compound; case; theory; remark; length of the hop over the barrier [Å]; largest net move of an atom of the glass in the hop over the barrier [Å]; barrier of that single hop from its shallower side (at coarser settings) [eV]; barrier of that single hop from its deeper side (at coarser settings) [eV]
vitreous SiO2; one HF molecule, diffusion bottleneck of a single cell, in an Si10O10 ring, centered 2.52 Å from the closest atom of the guest-free glass, closest contact d(H–O) = 2.42 Å; r2SCAN+rVV10; "a learned potential made the glass; a lower path may be missing"; 1.9; 0.1; 0.11; 0.18
a-SiN:H with 20 at.% H (Si44N62H26 model); one Kr atom, at the diffusion-path bottleneck for a single cell, surrounding ring of 7 Si and 7 N, nearest atom of the undisturbed glass 1.42 Å from the centre, closest gas–glass pair Kr–H at 2.19 Å; r2SCAN+rVV10; "the glass is a bond-switching model; bonds of the glass change"; 3.9; 2.9; 0.30; 3.91